Simulation summary

PET-OMat-S (machine-learned potential) run on Fe4CoPdNi2 (I4mm) finished: elastic modulus C44 = 106.6 GPa, VRH Poisson's ratio = 0.315, longitudinal wave speed c_L in a polycrystal = 5.350 km s⁻¹, transverse wave speed c_T in a polycrystalline solid = 2.783 km s⁻¹, θ_D from elastic constants = 406.2 K
HSE06 run on laurionite-type BaHOCl, (010) slab, 7.1 Å slab finished: electron affinity (EA) = 0.9 eV
MACE-MPA-0 (machine-learned potential) run on hexagonal Cu4 Sc3 Si2 (P-62m), neutral Si vacancy defect, 27-atom cell, chemical potentials of the pure elements finished: formation energy E_f = 2.5 eV
HISS+SOC run on Sr5O4 (I4/m), (001) surface, 10.4 Å film (remark: doubtful: it includes the strain energy of another functional's geometry) finished: γ_surf = 0.4 J m-2